DFT results

Within ωB97X-D3(BJ), CuI + SiH2Cl2 → Cu(SiHCl2) + HI (silylation, gas phase) is found to have a Cu–I bond distance (reacting bond, first reactant) of 2.37 Å, a Mayer bond order in reactant 1 of the Cu–I bond involved in the reaction of 1.04, a Hirshfeld charge of Cu in the first reactant of 0.36 e, a length of the hydrogen–silicon bond that reacts in the second reactant of 1.47 Å and a Mayer bond order in reactant 2 of the H–Si bond involved in the reaction of 0.94.
the reactant complex of the gas-phase protolysis CuI + (CH3)2NNH2 → Cu(CH3N(CH3)NH) + HI (multiplicity: singlet) was studied in ωB97X-D3(BJ), where its Cu–I distance (bond broken in the reaction) equals 2.38 Å, its Mayer bond order of the Cu–I bond broken in the reaction equals 1.03, its H–N distance (bond broken in the reaction) equals 1.02 Å, its Mayer bond order of the H–N bond broken in the reaction equals 0.95, its separation of the copper and nitrogen atoms between which the reaction forms a bond equals 1.97 Å and its MBO(Cu–N) for the bond formed during the reaction equals 0.53.